MS2 predicts that Bi2InTl (space group Pmma) has a DOS near E_F (about ±0.4 eV) of 0.479 states/eV per atom.
PBE gives shandite-type Ni3S2Tl2 a DOS near E_F (about ±0.4 eV) of 0.574 states/eV per atom.
r²SCAN gives phosphorus incorporated on the boron sublattice (P_B) in BLaRh3 (space group Pm-3m) (1 out of 8) (remark: doubtful) a DOS near E_F (about ±0.4 eV) of 0.447 states/eV per atom.
optB88-vdW gives dihafnium sulfide (space group P6_3/mmc) a DOS near E_F (about ±0.4 eV) of 0.425 states/eV per atom.
r²SCAN gives V substituting for Nb in TaNbRu5Co (space group Immm) (1 in 4) a DOS near E_F (about ±0.4 eV) of 1.060 states/eV per atom.
PBE gives a neutral Sn-on-Ge antisite in Sn2GeSi5 (space group R3m) (32-atom cell) a DOS near E_F (about ±0.4 eV) of 0.052 states/eV per atom.
PBE+D3(BJ) gives gallium incorporated on the niobium sublattice (Ga_Nb) (site 1 of 2) in MoNb2S8W (space group Pmm2) (1 out of 8) a DOS near E_F (about ±0.4 eV) of 0.417 states/eV per atom.
PBE gives hafnium incorporated on the strontium sublattice (Hf_Sr) in Mg2Sr Laves phase (1 out of 12) a DOS near E_F (about ±0.4 eV) of 0.771 states/eV per atom.